DFT results

Compound & Space group & Case & Method & Computed Eg (direct) [eV] \\
\hline
monoclinic Al₂In₃YN₆ & Cm, #8 & at the lattice parameters of YSc₃Al₂N₆ & GGA-PBE & 1.484 \\
monoclinic Nb₂YLaO₈ & C2, #5 & shear strain of +6.75% between the [100] and [010] directions & PBE0@PBE & 6.506 \\